DFT results

At the MACE-MPA-0 (machine-learned potential) level, Hg2OTe in Cm, monoclinic shows a G_VRH of 9.25 GPa, a polycrystalline Young's modulus (Hill) of 25.88 GPa, a max. Γ phonon freq. (computed cell) of 373.4 cm⁻¹, a Poisson's ratio (Voigt–Reuss–Hill average) of 0.400, a polycrystalline longitudinal sound velocity of 2.511 km/s and an aggregate shear-wave velocity VS of 1.027 km/s.
At the HSE06 hybrid DFT level, FePtCaSi2 in I-4m2, tetragonal shows a DOS near EF (about ±0.2 eV) of 0.245 states/eV per atom, a G_VRH of 92.19 GPa, a polycrystalline Young's modulus (Hill) of 223.8 GPa, an elastic stiffness coefficient c11 of 270.0 GPa, an elastic stiffness coefficient c12 of 70.73 GPa and an elastic stiffness coefficient c13 of 70.21 GPa.